* Rh5 cluster on Rh(111), lowest-lying isomer found, unreacted with the support: RPBE (remark: the same calculation in r2SCAN+rVV10 missed its lab check; its magnetic state differs between methods) per-atom dissociation energy of the supported cluster into isolated adatoms 0.62 eV, E_(N−1) + E1 − EN (adsorbed clusters and isolated adatom) 0.96 eV, per-atom energy with the bulk metal as zero 0.72 eV, energy released per atom on forming the adsorbed cluster from free gas-phase atoms (positive if exothermic) 4.26 eV, fragmentation energy into adsorbed clusters of 3 and 2 atoms 1.16 eV